crystal	symmetry	case	functional	remark	result
cubic Y2O3	Ia-3	Ge_Y defect, in its lowest form at each charge	r²SCAN	not checked against measurements	relaxation volume (charge +1, Fermi level at the valence band top) -10.2 Å³; relaxation volume (charge +1, Fermi level at the conduction band bottom) -5.9 Å³; slope of the formation energy with tensile biaxial strain in the (001) plane (charge +1, Fermi level at the valence band top, minimum over orientations) 60 meV/%; slope of the formation energy with tensile biaxial strain in the (001) plane (charge +1, Fermi level at the valence band top, maximum over orientations) 114 meV/%; slope of the formation energy with tensile strain under uniaxial stress along [110] (charge +1, Fermi level at the valence band top, minimum over orientations) -5 meV/%; slope of the formation energy with tensile strain under uniaxial stress along [110] (charge +1, Fermi level at the valence band top, maximum over orientations) 54 meV/%
the coincidence interface of Al(111) with Al-terminated α-Al2O3(0001)	-	matched at 3:1 surface cells, rotated by 30°, Al2O3 strained by 2.8% and 2.8%	RPBE	the same calculation in r2SCAN missed its lab check; an idealized interface	work of adhesion 0.50 J/m²; work of separation (each face keeping its interfacial atoms) 1.01 J/m²
C54 TiSi2	-	r2SCAN structure, axes a < b < c	HSE	-	product ρλ of resistivity and mean free path (constant mean free path, along a) 11.3 ×10⁻¹⁶ Ω m²; product ρλ of resistivity and mean free path (constant mean free path, along b) 12.3 ×10⁻¹⁶ Ω m²; product ρλ of resistivity and mean free path (constant mean free path, along c) 14.2 ×10⁻¹⁶ Ω m²; product ρλ of resistivity and mean free path (constant mean free path, from the conductivity's mean over directions) 12.5 ×10⁻¹⁶ Ω m²
layered hexagonal phase of ZnO with titanium on 2.08% of the cation sites and a compensating cation-vacancy concentration of 2.08% of those sites, constrained to stay flat	-	stress-free, one quasi-random Zn46TiO48 cell	GGA-PBEsol	not checked against measurements	lattice constant a 3.412 Å; lattice constant c 4.485 Å
HfO2/SiO2 dielectric stack on the (001) surface of Si0.75Ge0.25 constrained in plane to the Si lattice constant	-	Si atom (bonded to 1 O at 1.69 Å and 2 Ge at 2.46 to 2.47 Å; 0.0 Å from the defect's centre; at the Si0.75Ge0.25/SiO2 interface at the channel's lower face) at a Si dangling bond (backed by two Ge and one O) (charge -1; at the Si0.75Ge0.25/SiO2 interface at the channel's lower face) in a stack	HSE	one small model of the interface; the alloy is an ordered stand-in	intrinsic-atomic-orbital (IAO) charge of Si (ground state) 0.27 e
beta-Ga2O3	C2/m	interstitial Pd	DD-RSH-CAM	a further charge may be stable; a lower state may be missing; this method missed its lab check	highest stable charge 4 e; lowest stable charge 0.00 e
NiCp2 adsorbed on Ni-terminated δ-Ni2Si(100) (axes b < a < c) precovered with 6.4 CH3 per nm²	-	1.57 nm² cell	r2SCAN+rVV10//rev-vdW-DF2	the same calculation in rev-vdW-DF2 missed its lab check on clean surfaces	adsorption energy (negative if bound) -0.71 eV; change in adsorption energy from the clean surface (positive if weaker) 0.89 eV
monoclinic HfO2	P21/c	Pd on Hf's site, net spin 0 μB at charge 0 and 1 μB at charge -1	HISS	from an extrapolated curve; such barriers missed their lab check, and real ones can be far lower	classical capture barrier from the configuration-coordinate curves (electron capture at charge 0) 1.30 eV
hydroxylated α-Al2O3(0001) surface with 15.3 bridging OH groups per nm²	-	band of the O-H stretch of OH bonded to two Al (the lower in wavenumber of 2 such; one mode per cell) at the reacting site after the step O-H* + O-HfCl3* → (O)2HfCl2* + HCl (earlier: HfCl4 binds at O-H and loses Cl as HCl), 1.4 nm² cell	rev-vdW-DF2	such values missed their lab check in r2SCAN+rVV10; the product may have lower forms	harmonic wavenumber 3650 cm-1
clean W(110)	-	reaction Mo(CO)6 → Mo(CO)5* + CO* at a full inhibitor layer of trichloro(propyl)silane (bound by Si(nPr)Cl3 → SiC3H7* + 3 Cl*; 1.3 per nm²), 1.48 nm² cell	optB88-vdW//r2SCAN+rVV10	not checked against measurements; an unconfirmed saddle; the inhibitors move aside, over an unknown barrier	transition-state energy (relative to the separated reactants) -2.36 eV; activation barrier (from the adsorbed state) 0.30 eV; shift of the transition-state energy by the inhibitor (inhibited less uninhibited surface, each at its best site) 2.14 eV
amorphous Ta2O5 surface with 4.7 OH groups per nm² on which MoCl5 has dissociated into adsorbed MoCl4 and Cl (one O atom moves from the surface to Mo as the product relaxes)	-	reaction MoOCl4* + H2 → MoHCl4(OH)*, 1.27 nm² cell	HSE06-D3(BJ)//r2SCAN+rVV10	not checked against measurements; one patch of a glass that a learned potential made; the precursor's own reaction is doubtful; the reference surface relaxed to a lower form; the slab has a lower form	reaction energy (from the separated reactants to the adsorbed products) 0.75 eV
clean (110) surface of InP	-	Cl atom (bonded to P of the surface) of reacted Cl2 (split into Cl (on In) and Cl (on P)), coverage 0.68 per nm²	PBEsol ΔSCF on r2SCAN+rVV10 geometries	not checked against measurements; other products may be lower	core-level Cl 2p3/2 binding-energy shift (relative to Cl bonded to Cl in gaseous Cl2) -3.69 eV
O at the asymmetric Σ75 52.2° GB with planes (3 -4 0)/(2 -11 10) in face-centred cubic Rh	-	lowest arrangement found, 1.85 solute atoms per nm²	r²SCAN	not checked against measurements; the solute changed the boundary's structure	segregation energy from its most stable site in bulk Rh (negative if bound) (mean per solute atom) -1.84 eV
N vacancy near the interface of Si3N4 on the polar faces of GaN	-	5.3 Å into the amorphous Si3N4 from interface 2, the N face, (000-1), of GaN against Si3N4, at a site bonded to 3 Si	TASK	one site in one model; the glass itself may hold the carrier; the same calculation in HSE06 missed its lab check	transition level above valence band of GaN (0/-1) 2.31 eV
FeCp2 adsorbed on bare Cu(111)	-	coverage 1.14 per nm², intact	r2SCAN+rVV10	-	deformation energy of the surface 0.02 eV; deformation energy of the adsorbate 0.01 eV; interaction energy of the deformed adsorbate and surface -0.82 eV; nonlocal dispersion term of the adsorption energy -0.55 eV
monoclinic HfO2(001) slab supported on non-crystalline SiO2	-	O vacancy (charge +2; 0.5 Å into the monoclinic HfO2 from the interface; nearest its centre are O at 2.1 Å, Hf at 2.3 Å and Hf at 2.5 Å) in a stack	PBEsol on HSE06 geometries	atoms' shifts narrowly missed their lab check; one small model of the interface; atoms move off their sites	initial-state Si 2p binding-energy shift caused by the defect (one atom 2.8 Å from the defect's centre) 0.76 eV; initial-state O 1s binding-energy shift caused by the defect (one atom 2.8 Å from the defect's centre) 0.58 eV; initial-state O 1s binding-energy shift caused by the defect (one atom 2.9 Å from the defect's centre) 0.47 eV; initial-state O 1s binding-energy shift caused by the defect (one atom 3.0 Å from the defect's centre, the lower in value of 2 sorts there) 0.12 eV; initial-state O 1s binding-energy shift caused by the defect (one atom 3.0 Å from the defect's centre, the higher in value of 2 sorts there) 0.46 eV; initial-state O 1s binding-energy shift caused by the defect (one atom 3.1 Å from the defect's centre) 0.50 eV
silicon (100)-(2×1) surface with one NH2 group and one hydrogen atom per dimer and the groups lined up on one side of the row	-	band of the symmetric N-H stretch of NH2 bonded to Si (2 modes per cell) at the reacting site after the step N-H* + HfCl4 → N-HfCl3* + HCl, 1.2 nm² cell	GGA-PBEsol	not checked against measurements; the product may have lower forms	infrared intensity (per cell, field normal to the surface) 7.2 km/mol
the reaction cyclo[C(CHCH2)CHCHCHCHCH]* → cyclo[C(CHCH)CHCHCHCHCH]* + H* on Ru(0001)	-	-	harmonic transition-state theory on optB88-vdW//rev-vdW-DF2	the same calculation in rev-vdW-DF2 missed its lab check on barriers	log10 of the forward rate constant in s⁻¹ (200 °C) 8.1; log10 of the forward rate constant in s⁻¹ (300 °C) 8.9; log10 of the forward rate constant in s⁻¹ (400 °C) 9.5; log10 of the backward rate constant in s⁻¹ (300 °C, per site at unit coverages) 6.7; log10 of the reaction probability per collision from the gas (300 °C) 0.0
non-crystalline SiO2 with 4.1 surface OH groups per square nanometer	-	reaction [C4H12NSi]* + Mo(PhEt)2 → [C4H12NSi]Mo(PhEt)* + PhEt (Mo(PhEt)2 = bis(ethylbenzene)molybdenum) at a full inhibitor layer of bis(dimethylamino)dimethylsilane (bound by SiMe2(NMe2)2 + H* → SiC4H12N* + C2H7N; 2.1 per nm²), 1.45 nm² cell, gas at 10 Pa	transition-state theory on r2SCAN+rVV10	not checked against measurements; from a constrained structure, not a true saddle; one patch of a glass that a learned potential made; the slab has a lower form; with estimated vibrations	log10 of the net rate per site in s⁻¹, ignoring competing reactions (150 °C) -18.8; log10 of the net rate per site in s⁻¹, ignoring competing reactions (250 °C) -15.1; log10 of the net rate per site in s⁻¹, ignoring competing reactions (350 °C) -12.7
gas-phase reaction AlCpCl2 → AlCpCl + Cl	-	-	ωB97M-V//PBE0-D3(BJ)	not checked against measurements	bond dissociation enthalpy at 298 K 480.7 kJ/mol; Gibbs energy of reaction at 298 K and 1 bar 440 kJ/mol; Gibbs energy of reaction at 500 K and 1 bar 412 kJ/mol; Gibbs energy of reaction at 700 K and 1 bar 385 kJ/mol
gas-phase dissociative electron attachment e⁻ + HfCp2Br2 → HfCp2Br⁻ + Br	-	-	PBE0-D3(BJ)//ωB97X-D3(BJ)	not checked against measurements	thermochemical threshold energy at 0 K 3.46 eV
clean (110) surface of GaAs following HF adsorption to a coverage of 8.9 molecules/nm²	-	1.35 nm² cell	HSE06//r2SCAN+rVV10	r2SCAN+rVV10 missed its lab check on level shifts	shift of the vacuum level from the unmodified surface (against the potential deep in the slab) 1.07 eV
cubic RuSi	Pm-3m	suspended 0.48 nm diameter [110]-oriented nanowire, 6 atoms per repeat, as Ru3Si3, 300 K, current along the wire	PBEsol on rescaled r2SCAN geometries	not checked against measurements	ballistic conductance (Fermi level shifted by -0.2 eV) 2.91 G₀; ballistic conductance (Fermi level shifted by -0.1 eV) 1.57 G₀; ballistic conductance (Fermi level shifted by +0.1 eV) 1.06 G₀; ballistic conductance (Fermi level shifted by +0.2 eV) 1.30 G₀
gaseous InMe2Br	-	name: bromodimethylindium	PBE0-D3(BJ)//ωB97X-D3(BJ)	not checked against measurements	vertical ionization energy 9.20 eV; adiabatic ionization energy 8.71 eV; adiabatic electron affinity 0.89 eV; anion vertical detachment energy 1.77 eV